DFT results

When the (110) surface of Pd17In4Se4 (space group I4/m) is calculated with r2SCAN, the adsorption energy of H by r2SCAN is -0.47 eV, the adsorption energy of CO by r2SCAN is -1.922 eV and the adsorption energy of H less that of CO by r2SCAN is 1.45 eV.
When a (0 1 0) slab of AgIn4AlSe8 (space group P2, No. 3) is calculated with r²SCAN+rVV10, the surface energy is 0.3 J/m2.
When EuY (space group R3m) is calculated with r2SCAN, the elongation of the equilibrium shape is 1, the flatness of the equilibrium shape is 1.22, the share of the equilibrium shape on its main form of face is 25 %, the mean surface energy of the equilibrium shape is 0.722 J/m², the formation energy of a 5 nm particle is 0.246 eV per atom and the sphericity of the equilibrium shape is 0.94.
When ScSbSe3 (space group Pnma, No. 62) is calculated with DD-RSH-CAM with spin-orbit coupling, the calculated excess of the least direct gap over the band gap by DD-RSH-CAM is 0.07 eV.